| Compound | System | Theory | Remark | Quadrupole coupling C_Q of ⁶⁷Zn [MHz] |
|---|---|---|---|---|
| amorphous InGaZnO4 | Zn atom (bonded to 4 O; 3.47 Å from the defect) at an O vacancy (charge 0; the missing O was bonded to 2 Ga and 2 Zn; nearest metals Ga at 1.4 Å, Zn at 1.6 Å, Zn at 2.3 Å, Ga at 2.4 Å and Zn at 3.5 Å) | LAK on r2SCAN geometries | such values missed their lab check; a learned potential made the glass | -18.0 |